compound  space group  system  theory  remark  result
ordered Hf0.5Zr0.5O2  No. 7  C–Sc defect pair (CO–ScHf), an ordered alloy, in its lowest form at each charge  DFT-HSE06  the spin is unsure; its two charges lie on unlike sites or axes; not checked against measurements  charge-state transition level (+1/-1) referenced to the VBM 3.26 eV; shift per unit pressure of the (+1/-1) defect level measured from the valence band edge, E_T − E_V 11 meV/GPa; d[E_C − ε(+1/-1)]/dP 0 meV/GPa
free-standing TiO2(110) thin film (rutile, P42/mnm, 6 cation layers)  -  2×1 cell, bare, doped with 1 Zn for Ti and 1 O vacancy per 38 Å² cell, dopants in the middle layers  one-shot HSE06 on r²SCAN+rVV10 orbitals and geometries  not checked against measurements  solution energy (taking up wurtzite ZnO and giving off rutile TiO2) 1.573 eV per Zn
(110) CuBr surface  -  reaction Cu* + Br* + 2 CO(g) → Cu vacancy + CuBr(CO)2(g) at a top Cu atom (originally bonded to 3 Br), 1.78 nm² cell  RPBE//r²SCAN+rVV10  not checked against measurements; the whole slab distorted, so it may not be the real surface  overall energy of reaction per atom etched -0.60 eV
gaseous RuH2(PF3)4  -  10 Pa in 100 Pa of N2  unimolecular rate theory on PBE0-D3(BJ)  the same calculation in ωB97M-V missed its lab check on main-group rates  log10 of an upper bound on the total one-step unimolecular decomposition rate in s⁻¹ at 200 °C -0.5; log10 of an upper bound on the total one-step unimolecular decomposition rate in s⁻¹ at 300 °C 2.6
unpassivated (110) face of rutile-structured SnO2  -  ordered monolayer of the alcohol C18H38O (R-OH → RO* + H*, R = octadecyl, H* on a surface anion), 3.11 molecules per nm², 2 per cell  rev-vdW-DF2  this kind of calculation missed its lab check; sensitive to the slab's thickness; such changes were mostly too negative  coating-induced vacuum level shift without band bending -1.20 eV
amorphous In-Ga mixed oxide with a molar In-to-Ga ratio of 2:1  -  O atom (bonded to 1 In and 2 Ga; 3.48 Å from the defect) at an O vacancy holding one H (charge -1; as H on metal; the missing O was bonded to 2 In and 1 Ga; nearest metals Ga at 1.6 Å, In at 1.9 Å, In at 2.4 Å, In at 3.1 Å and Ga at 3.1 Å)  LAK on r²SCAN geometries  such values missed their lab check; a learned potential made the glass; metals trap two of the electrons, and in HSE06 such forms are almost never as stable as charge +1  ¹⁷O QCC (C_Q) 4.93 MHz
monoclinic zirconia  No. 14  Ir substitutional on Zr (IrZr), net spin 4 μB at charge +3 and 3 μB at charge +2  DFT-r2SCAN  the spin is unsure; one charge would lose its carrier to a band; the host also self-traps holes; from an extrapolated curve; such barriers missed their lab check, and real ones can be far lower  classical hole trapping barrier from configuration-coordinate potential energy curves, defect charge +2 before capture 0.40 eV; hole capture barrier from Marcus theory (initial charge state +2) 0.40 eV
the reaction Rh(hfac)(CO)2* → Rh(CF3C(O)CC(CF3)O)(CO)2* + H* on Rh(100)  -  hfac: hexafluoroacetylacetonate  optB88-vdW//rev-vdW-DF2  the same calculation in rev-vdW-DF2 missed its lab check  intrinsic activation energy of the surface step, from the adsorbed reactant 1.23 eV; TS energy vs. gas-phase reactant -3.01 eV
gaseous GaH2Br  -  name: bromodihydridogallium  binary-encounter-Bethe (BEB) theory on G0W0 levels//ωB97X-D3(BJ)  not checked against measurements  electron energy E_max at peak ionization cross section 64 eV
interstitial hydrogen near the interface between GeO2 and Ge(110)  -  5.6 Å into the amorphous GeO2 from interface 2, bonded to 1 O at charge +1, bonded to 1 O at charge -1  DFT-HSE06  one site in one model; its rebonding leaves an atom further out short of a bond; the H stays a proton, with its electrons on the stack's own atoms; this method missed its lab check; includes rebonding  mass-weighted distortion ΔQ (+1/-1) 13.0 amu^½ Å
bare Ge(100), with buckled dimers (p(2×2))  -  Ru atom (bonded to 9 C, and to Ge of the surface) of intact adsorbed RuCp2, coverage 0.78 per nm²  r²SCAN on r²SCAN+rVV10 geometries  partly dissociated, with a bond stretched by over 18%  Bader atomic charge q(Ru) in the electronic ground state 0.50 e; Bader charge on Ru in the core-hole state, including the charge of the hole 0.21 e; increase in the adsorbate's Bader electron population with the core hole (an overestimate of the charge transfer) 0.46
P at the Σ3 (112)[1-10] symmetric tilt grain boundary (coherent twin) in bcc W  -  substituting for W, 1.36 solute atoms per nm²  r²SCAN + Landauer transport  this method missed its lab check on pure metals' clean boundaries; the functionals differ widely on the added resistance; may not be converged  additional specific resistance due to the solute 0.214 fΩ m²; AR 1.21 fΩ m²; mean electron reflection probability 50.4 %; specific Landauer conductance (per unit area) 0.4163 ×10¹⁵ S/m²